DFT results

SrFeP2O7 (P21/c)
functional: r2SCAN+U
remark: without LO-TO splitting
ω_max(Γ): 1162 cm⁻¹